{"compound": "Ru7Pt", "space_group": "P4/mmm", "method": "SevenNet-0 (machine-learned potential)", "formation energy [eV per atom]": 0.0}